FeCo2PdNi4 (P-4m2), neutral Fe-on-Ni antisite (next to 4 Co, 4 Ni and 4 Pd), 32-atom cell by r²SCAN => mean density of states in a window of roughly ±0.4 eV centred on EF 0.753 states/eV per atom, spin polarization ratio near the Fermi energy -64.07 %, net magnetic moment of the simulation cell (spin only) 41.64 μ_B, largest single-site spin moment (m_max) 3.205 μ_B